According to r²SCAN, ZrTi2Co (space group Cmcm) has a spectral reflectance R(λ) at 450 nm of 57 %, a spectral reflectance R(λ) at 550 nm of 56 %, a spectral reflectance R(λ) at 633 nm of 56 % and a spectral reflectance R(λ) at 650 nm of 56 %.
At the r²SCAN level, Tl3Cu2ZnF9 (space group P-3m1) shows a net magnetization of 0.11 T and a spin polarization at the Fermi level of -100 %.
According to r2SCAN with spin–orbit coupling, C2H4N4S (space group P2_1/c) has a valence-band spin-splitting energy of 0.00 meV, a linear spin-splitting coefficient for holes of 0.00 eV Å, a conduction-electron spin splitting of 0.00 meV and a spin-splitting coefficient αCB of 0.00 eV Å.
At the r²SCAN level, PuB6 (space group Pm-3m) shows a reflectance dip wavelength of 470 nm and a reflectivity at the dip wavelength of 29 %.
At the r2SCAN+rVV10 shifted to the HSE06 gap level, C14H12ClNO3S (space group P-1) shows a direct absorption onset at α = 1 μm⁻¹ of 4.54 eV, a computed energy difference ΔE (absorption onset minus band gap) of 0.03 eV, a direct absorption onset at α = 10 μm⁻¹ of 4.76 eV, an α at 589 nm (direct transitions only) of 0.00 per μm and a theoretical maximum power conversion efficiency of a 0.5 μm thick solar cell from direct absorption of 0.0 %.
At the r²SCAN level, CaMg2Ga (space group Cmcm) shows an elastic stiffness C44 of 23.0 GPa, an elastic stiffness C55 of 48.6 GPa and an elastic stiffness C66 of 34.5 GPa.
According to r2SCAN+rVV10, Sr3AsO (space group Cmcm) has a mean Bader basin volume V_Bader of Sr of 22.7 Å3, a mean Bader basin volume V_Bader of As of 48.2 Å3 and a mean Bader basin volume V_Bader of O of 18.0 Å3.
According to r2SCAN+rVV10, RbHgTlTe (space group F-43m) has a conduction-band density-of-states effective mass of 4.9 m_0, an effective conduction band density of states (300 K) of 2.8e+20 cm⁻³, a ΔE to next CB of 0.26 eV, a hole effective mass mh* of 1.2 m_0, a DOS effective mass m*_DOS (holes) of 4.3 m_0 and a hole effective density of states (Nv) at 300 K of 2.2e+20 cm⁻³.
At the r2SCAN+U level, AgCu3Ni4O12 (space group Im-3) shows a Drude plasma frequency of 1.69 eV, a root-mean-square Fermi velocity of 1.24 ×10⁵ m/s, an electrical resistivity times electron MFP of 24.3 ×10⁻¹⁶ Ω m² and a spin polarisation of the current of 100 %.
At the r2SCAN+rVV10 level, Ag2SnTe2 (space group Pm) shows an elastic stiffness C46 of 0.4 GPa.
At the r²SCAN level, Hf2NiGe2 (space group C2/m) shows a Drude plasma frequency of 2.75 eV, a root-mean-square Fermi velocity of 2.91 ×10⁵ m/s, an electrical resistivity times electron MFP of 23.8 ×10⁻¹⁶ Ω m², a minimum plasma energy ħω_p of 2.63 eV, a maximum plasma frequency of 2.96 eV and a ρ0λ along the best axis of 21.5 ×10⁻¹⁶ Ω m².
At the r²SCAN level, Ti2Zn2Sn (space group Cmmm) shows a Drude plasma frequency of 2.37 eV, a root-mean-square Fermi velocity of 3.04 ×10⁵ m/s, an electrical resistivity times electron MFP of 28.3 ×10⁻¹⁶ Ω m², a minimum plasma energy ħω_p of 1.86 eV, a maximum plasma frequency of 2.98 eV and a ρ0λ along the best axis of 19.4 ×10⁻¹⁶ Ω m².